{"compound": "gas-phase cleavage of V(OH)4⁺ into V(OH)3 and OH with charge retention on OH", "method": "ωB97M-V//ωB97X-D3(BJ)", "remark": "not checked against measurements", "D(0 K) [eV]": 8.62}
{"compound": "gas-phase dissociation TiF4(NHMe2)⁻ → TiF4⁻ + HNMe2", "method": "ωB97M-V//ωB97X-D3(BJ)", "remark": "not checked against measurements", "D(0 K) [eV]": 0.45}
{"compound": "gas-phase dissociation La(OMe)2⁺ → La(OMe) + OCH3⁺ (rearranged)", "method": "ωB97M-V//ωB97X-D3(BJ)", "remark": "not checked against measurements", "D(0 K) [eV]": 6.99}
{"compound": "the gas-phase dissociation NHSiMe3⁺ (rearranged) → (CH3)3SiN + H⁺", "system": "parent molecule: trimethylsilylaminyl radical", "method": "ωB97M-V//ωB97X-D3(BJ)", "remark": "not checked against measurements", "D(0 K) [eV]": 11.93}
{"compound": "gas-phase dissociation BaMe⁺ → Ba⁺ + CH3", "method": "ωB97M-V//ωB97X-D3(BJ)", "remark": "not checked against measurements", "D(0 K) [eV]": 2.41}
{"compound": "InBr2⁺ → Br⁺ + InBr in the gas phase", "method": "ωB97M-V//ωB97X-D3(BJ)", "remark": "not checked against measurements", "D(0 K) [eV]": 5.30}
{"compound": "TaO2F⁺ → TaO2⁺ + F (gas phase)", "method": "ωB97M-V//ωB97X-D3(BJ)", "remark": "not checked against measurements", "D(0 K) [eV]": 4.10}
{"compound": "gas-phase dissociation tBuNH2⁺ → CH3C(CH2)(CH3)NH2⁺ (rearranged) + H", "system": "parent molecule: tert-butylamine", "method": "ωB97M-V//ωB97X-D3(BJ)", "remark": "not checked against measurements", "D(0 K) [eV]": 0.59}
{"compound": "the gas-phase dissociation SnMe3(OAc)⁺ → SnMe3 + OAc⁺ (rearranged)", "method": "ωB97M-V//ωB97X-D3(BJ)", "remark": "not checked against measurements", "D(0 K) [eV]": 3.48}
{"compound": "the gas-phase dissociation Sn(OH)2⁺ → Sn(OH) + OH⁺", "method": "ωB97M-V//ωB97X-D3(BJ)", "remark": "not checked against measurements", "D(0 K) [eV]": 7.59}
{"compound": "the gas-phase dissociation C(OH)⁺ → C + OH⁺", "method": "ωB97M-V//ωB97X-D3(BJ)", "remark": "not checked against measurements", "D(0 K) [eV]": 10.65}
{"compound": "C5F12⁺ → CF3CF2CF2CF2CF2⁺ + F (gas phase)", "system": "parent molecule: perfluoropentane", "method": "ωB97M-V//ωB97X-D3(BJ)", "remark": "not checked against measurements", "D(0 K) [eV]": 2.26}
{"compound": "gas-phase dissociation HNEtMe⁺ → NEtMe + H⁺", "system": "parent molecule: ethylmethylamine", "method": "ωB97M-V//ωB97X-D3(BJ)", "remark": "not checked against measurements", "D(0 K) [eV]": 9.31}
{"compound": "dissociation of HOI⁻ into IO⁻ and H in the gas phase", "method": "ωB97M-V//ωB97X-D3(BJ)", "remark": "not checked against measurements", "D(0 K) [eV]": 3.45}
{"compound": "the gas-phase dissociation SnMe2(iPr)⁺ → SnMe(iPr)⁺ + CH3", "method": "ωB97M-V//ωB97X-D3(BJ)", "remark": "not checked against measurements", "D(0 K) [eV]": 2.84}
{"compound": "the gas-phase dissociation ZnCl2(OMe2)⁻ (in loosely held pieces) → ZnCl(OMe2) + Cl⁻", "method": "ωB97M-V//ωB97X-D3(BJ)", "remark": "not checked against measurements", "D(0 K) [eV]": 1.72}
{"compound": "the gas-phase dissociation Mo(CO)5(PF3)⁺ → Mo(CO)5 + PF3⁺", "method": "ωB97M-V//ωB97X-D3(BJ)", "remark": "not checked against measurements; far from the other functionals", "D(0 K) [eV]": 4.95}
{"compound": "gas-phase dissociation NH2F⁻ (in loosely held pieces) → NHF⁻ (as loosely held pieces) + H", "method": "ωB97M-V//ωB97X-D3(BJ)", "remark": "not checked against measurements", "D(0 K) [eV]": 3.82}
{"compound": "the gas-phase dissociation Rh(CO)(PF3)⁺ → Rh(PF3) + CO⁺", "method": "ωB97M-V//ωB97X-D3(BJ)", "remark": "not checked against measurements", "D(0 K) [eV]": 7.86}
{"compound": "gas-phase dissociation MoO2MeCl⁻ → MoO2Me⁻ + Cl", "method": "ωB97M-V//ωB97X-D3(BJ)", "remark": "not checked against measurements; a ground state's spin is unsure", "D(0 K) [eV]": 4.76}
{"compound": "gas-phase fragmentation of CrH⁺ to H⁺ and neutral Cr", "method": "ωB97M-V//ωB97X-D3(BJ)", "remark": "not checked against measurements", "D(0 K) [eV]": 8.19}
{"compound": "the gas-phase dissociation CuF(OH)⁺ → CuF + OH⁺", "method": "ωB97M-V//ωB97X-D3(BJ)", "remark": "not checked against measurements; the double hybrid and the other functionals disagree; a ground state's spin is unsure", "D(0 K) [eV]": 4.64}
{"compound": "gas-phase dissociation InMe(NMe2)2⁺ → In(NMe2)2 + CH3⁺", "method": "ωB97M-V//ωB97X-D3(BJ)", "remark": "not checked against measurements", "D(0 K) [eV]": 5.51}
{"compound": "the gas-phase dissociation RhCp(CO)(PH3)⁺ → RhCp(PH3)⁺ + CO", "method": "ωB97M-V//ωB97X-D3(BJ)", "remark": "not checked against measurements", "D(0 K) [eV]": 1.64}
{"compound": "gas-phase dissociation TiCl3(NEtMe)⁻ → TiCl2(NEtMe) + Cl⁻", "method": "ωB97M-V//ωB97X-D3(BJ)", "remark": "not checked against measurements", "D(0 K) [eV]": 2.71}
{"compound": "gas-phase dissociation SiCl3(OSiMe3)⁺ → SiCl2(OSiMe3) + Cl⁺", "method": "ωB97M-V//ωB97X-D3(BJ)", "remark": "not checked against measurements", "D(0 K) [eV]": 8.29}
{"compound": "gas-phase dissociation ZnEt(iPr)⁺ → ZnEt⁺ + iPr", "method": "ωB97M-V//ωB97X-D3(BJ)", "remark": "not checked against measurements", "D(0 K) [eV]": 1.70}
{"compound": "gas-phase dissociation GeMe2(NMe2)⁺ → GeMe2 + NMe2⁺", "method": "ωB97M-V//ωB97X-D3(BJ)", "remark": "not checked against measurements; a structure keeps a stray imaginary mode; a ground state's spin is unsure; the ion is taken intact, though it has a lower isomer", "D(0 K) [eV]": 5.08}
{"compound": "gas-phase dissociation PMe2(NHMe)⁺ → PMe2 + NHMe⁺ (rearranged)", "method": "ωB97M-V//ωB97X-D3(BJ)", "remark": "not checked against measurements", "D(0 K) [eV]": 1.85}
{"compound": "the gas-phase dissociation SiH2Me2⁺ → SiH2Me⁺ + CH3", "method": "ωB97M-V//ωB97X-D3(BJ)", "remark": "not checked against measurements", "D(0 K) [eV]": 1.12}
{"compound": "gas-phase cleavage of InCl(PH3)⁺ into InCl and PH3 with charge retention on PH3", "method": "ωB97M-V//ωB97X-D3(BJ)", "remark": "not checked against measurements", "D(0 K) [eV]": 1.71}
{"compound": "gas-phase decomposition of the Ta(OH)3⁻ anion to OH⁻ and neutral Ta(OH)2", "method": "ωB97M-V//ωB97X-D3(BJ)", "remark": "not checked against measurements; a ground state's spin is unsure; the ion is at best metastable", "D(0 K) [eV]": 3.41}